Calculated properties

* EuZrAs₂ (R3̄m, no. 166): r2SCAN colour CIELAB (L*) 70, colour CIELAB (a*) -3, colour CIELAB (b*) 8, colour CIELAB (C*) 8
* Ir₂NbGa (I4/mmm, no. 139): r2SCAN colour CIELAB (L*) 77, colour CIELAB (a*) 0.00, colour CIELAB (b*) -2, colour CIELAB (C*) 2
* InTa₂Te₄ (Imm2, no. 44): r2SCAN+rVV10 colour CIELAB (L*) 69, colour CIELAB (a*) -1, colour CIELAB (b*) 1, colour CIELAB (C*) 1
* Mg4Pd3In8 (P-4m2): r2SCAN colour CIELAB (L*) 93, colour CIELAB (a*) 0.00, colour CIELAB (b*) 2, colour CIELAB (C*) 2
* CaPd₂AsP (I4/mmm, no. 139): r2SCAN colour CIELAB (L*) 76, colour CIELAB (a*) 2, colour CIELAB (b*) 9, colour CIELAB (C*) 9
* Zr4BN2 (Cmcm): r2SCAN colour CIELAB (L*) 74, colour CIELAB (a*) 3, colour CIELAB (b*) 2, colour CIELAB (C*) 4
* Hf2MnZn (P4/mmm): r2SCAN colour CIELAB (L*) 76, colour CIELAB (a*) 2, colour CIELAB (b*) 1, colour CIELAB (C*) 2
* Y₂InSn (P4/mmm, no. 123): r2SCAN colour CIELAB (L*) 76, colour CIELAB (a*) 0.00, colour CIELAB (b*) -3, colour CIELAB (C*) 3
* Mo₂As₃ (C2/m, no. 12): r2SCAN colour CIELAB (L*) 73, colour CIELAB (a*) 0.00, colour CIELAB (b*) -2, colour CIELAB (C*) 2
* Y₃Rh₇Pd₂ (R3̄m, no. 166): r2SCAN colour CIELAB (L*) 84, colour CIELAB (a*) 0.00, colour CIELAB (b*) 4, colour CIELAB (C*) 4
* Ba2PdSi (Amm2): r2SCAN colour CIELAB (L*) 72, colour CIELAB (a*) -3, colour CIELAB (b*) 4, colour CIELAB (C*) 5
* Fe2CoSn3 (Cmmm): r2SCAN colour CIELAB (L*) 77, colour CIELAB (a*) 1, colour CIELAB (b*) 3, colour CIELAB (C*) 3
* Y₃ScMg₄ (P4/mmm, no. 123): r2SCAN colour CIELAB (L*) 78, colour CIELAB (a*) 1, colour CIELAB (b*) -1, colour CIELAB (C*) 2
* BaPt₂Sn (Pnma, no. 62): r2SCAN colour CIELAB (L*) 77, colour CIELAB (a*) 1, colour CIELAB (b*) 3, colour CIELAB (C*) 3
* ordered Zr₀.₅Ti₁.₅Rh (P4mm, no. 99): r2SCAN colour CIELAB (L*) 83, colour CIELAB (a*) -3, colour CIELAB (b*) 5, colour CIELAB (C*) 6
* AgAuTe₂ (C2/m, no. 12): r2SCAN+rVV10 colour CIELAB (L*) 81, colour CIELAB (a*) -5, colour CIELAB (b*) 18, colour CIELAB (C*) 19